Simulation summary

We ran DFT (r2SCAN) on Pd6AuBi (space group Fm-3m) and found that its mean Bader charge (Pd) is -0.10 e, its mean Bader charge (Au) is -0.17 e and its mean Bader charge (Bi) is 0.76 e.
When Sr2NiCuN (space group P4/mmm) is calculated with DFT (r2SCAN), the interband ε2 (0.5 eV) is 28, the interband ε2 (0.75 eV) is 16, the interband ε2 (1 eV) is 13, the interband ε2 (1.25 eV) is 10, the interband ε2 (1.5 eV) is 11 and the interband ε2 (2 eV) is 10.
We ran DFT (r2SCAN) on Tb4RhIn (space group F-43m) and found that its bulk modulus is 65 GPa.
We ran DFT (r2SCAN) on La2RuCu2 (space group C2/m) and found that its states at the Fermi level per eV per atom of its element (La 5d) is 0.91, its states at the Fermi level per eV per atom of its element (La 4f) is 0.077, its states at the Fermi level per eV per atom of its element (Ru 4d) is 0.55 and its states at the Fermi level per eV per atom of its element (Cu 3d) is 0.11.
When VW2Mo3 (space group Cmmm) is calculated with DFT (r2SCAN), the interband ε2 (3 eV) is 23 and the interband ε2 (5 eV) is 22.
We ran DFT (r2SCAN) on SrGa2S4 (strontium thiogallate) (space group Fddd) and found that its nearest neighbours (Ga–S) is 2.25 Å and its nearest neighbours (Sr–S) is 3.11 Å.
When Rb2CuHgBr5 (space group Cmc2_1) is calculated with r²SCAN+rVV10, the electrons per atom (filled shells, Rb 4p) is 6.0, the band centre from the valence band top (filled shells, Rb 4p) is -10.76 eV, the electrons per atom (filled shells, Cu 3d) is 9.9, the band centre from the valence band top (filled shells, Cu 3d) is -0.72 eV, the electrons per atom (filled shells, Hg 5d) is 10 and the band centre from the valence band top (filled shells, Hg 5d) is -7.07 eV.
When MgBeSn2P4 (space group I-4) is calculated with DFT (r2SCAN), the mean Bader basin volume (Mg) is 6.5 Å³, the mean Bader basin volume (Be) is 2.5 Å³, the mean Bader basin volume (Sn) is 22.1 Å³ and the mean Bader basin volume (P) is 31.3 Å³.
When KIrPtGe2 (space group I-4m2) is calculated with DFT (r2SCAN), the quadrupole coupling size (Ge) is 25.1 MHz and the highest NQR line (Ge) is 4.06 MHz.
When Y2NbIr3 (space group P63/mmc) is calculated with DFT (r2SCAN), the colour CIELAB (L*) is 78, the colour CIELAB (a*) is 1, the colour CIELAB (b*) is 0.00 and the colour CIELAB (C*) is 2.
We ran DFT (r2SCAN) on Sr2In5Ga3 (space group P-4m2) and found that its mean Bader charge (Sr) is 1.41 e, its mean Bader charge (In) is -0.31 e and its mean Bader charge (Ga) is -0.43 e.
We ran DFT (r2SCAN) on TiTaZn4 (space group F-43m) and found that its plasma frequency is 2.56 eV, its rms Fermi velocity is 2.60 ×10⁵ m/s and its resistivity times mean free path is 21.8 ×10⁻¹⁶ Ω m².
We ran DFT (r2SCAN) on Hf2AsPS2 (space group Imm2) and found that its volume is 18.3 Å³ per atom.
We ran r²SCAN+rVV10 on C4H8N2O3 (space group P21/c) and found that its nearest neighbours (H–N) is 1.02 Å, its nearest neighbours (C–H) is 1.09 Å and its nearest neighbours (C–O) is 1.24 Å.
When LiSr2CuAs2 (space group P-6m2) is calculated with r²SCAN+SOC, the valence spin splitting is 0.00 meV and the conduction spin splitting is 0.00 meV.
We ran r²SCAN+SOC on C15H14N3O2Pd (space group P-1) and found that its valence spin splitting is 0.00 meV, its valence spin splitting coefficient α is 0.00 eV Å, its conduction spin splitting is 0.00 meV and its conduction spin splitting coefficient α is 0.00 eV Å.